Computed values

Calculations on the etch step (*Si)3SiF + H2O(g) → (*Si)2SiF(OH) + *SiH (H2O breaking the Si-Si back bond) on Si(111), with one H on each top Si atom (1.15 nm² cell) with RPBE//r²SCAN+rVV10 (remark: not checked against measurements) yield an adsorption energy before reaction (negative if bound) of -0.01 eV and a reaction energy (from the separated reactants to the product) of 0.40 eV.

With ωB97M-V//r²SCAN+rVV10, we obtain for the reaction O-H* + Si(OEt)4 → O-Si(OEt)3* + EtOH (first ligand exchange) on amorphous SiO2 surface bearing 4.1 OH groups per nm² (1.45 nm² cell) (remark: not checked against measurements; one patch of a glass that a learned potential made) an adsorption energy before reaction (negative if bound) of -1.55 eV, a reaction energy (from the separated reactants to the separated products) of -0.94 eV, a reaction energy (from the separated reactants to the separated products, at the best site found) of -1.08 eV, a reaction energy (from the separated reactants to the adsorbed products, before desorption) of -1.53 eV and a desorption energy of the gaseous product of 0.59 eV.